{"formula": "L12 Mn3Ge", "case": "ε_[001] = -2.4%, uniaxial", "xc": "HSE06", "remark": "doubtful; without LO-TO splitting", "highest optical phonon frequency at Γ [cm⁻¹]": 230}
{"formula": "WRh3", "sg": "I4/mmm", "case": "at 5 GPa", "xc": "PBEsol", "remark": "without LO-TO splitting", "highest optical phonon frequency at Γ [cm⁻¹]": 213}
{"formula": "LaAuZnGa2", "sg": "I-4m2", "xc": "PBEsol", "remark": "without LO-TO splitting", "highest optical phonon frequency at Γ [cm⁻¹]": 232}
{"formula": "MgCu2HfTe4", "sg": "I-42m", "xc": "r2SCAN", "remark": "without LO-TO splitting", "highest optical phonon frequency at Γ [cm⁻¹]": 245}
{"formula": "tetragonal BeHgSn2As4", "sg": "I-42m", "xc": "MACE-MPA-0 (machine-learned potential)", "remark": "without LO-TO splitting", "highest optical phonon frequency at Γ [cm⁻¹]": 494}
{"formula": "cubic TiV2Ru", "sg": "F-43m", "case": "pressurized to 6 GPa", "xc": "PET-MAD-S 1.6 (machine-learned potential)", "remark": "without LO-TO splitting", "highest optical phonon frequency at Γ [cm⁻¹]": 287}
{"formula": "orthorhombic Pb2Nb2O7", "sg": "Cmc21", "xc": "SevenNet-0 (machine-learned potential)", "remark": "without LO-TO splitting", "highest optical phonon frequency at Γ [cm⁻¹]": 838}
{"formula": "LaIrH6", "sg": "R-3m", "case": "+2.4% biaxial strain in the (11-20) plane", "xc": "r²SCAN+D3(BJ)", "remark": "without LO-TO splitting", "highest optical phonon frequency at Γ [cm⁻¹]": 2150}
{"formula": "ZnPb3O4", "sg": "Pmm2", "case": "on the lattice of ZnSn3O4", "xc": "r²SCAN+rVV10", "remark": "without LO-TO splitting", "highest optical phonon frequency at Γ [cm⁻¹]": 657}
{"formula": "trigonal Pd2Tl3", "sg": "P-3m1", "case": "under biaxial strain of -1.6% in the (10-10) plane", "xc": "r2SCAN", "remark": "without LO-TO splitting", "highest optical phonon frequency at Γ [cm⁻¹]": 158}
{"formula": "tetragonal In2PBi", "sg": "I-42d", "case": "in the In2AsBi lattice", "xc": "PBEsol", "remark": "without LO-TO splitting", "highest optical phonon frequency at Γ [cm⁻¹]": 275}
{"formula": "Nb3Mo3IrAl", "sg": "R3", "xc": "MACE-MPA-0 (machine-learned potential)", "remark": "without LO-TO splitting", "highest optical phonon frequency at Γ [cm⁻¹]": 266}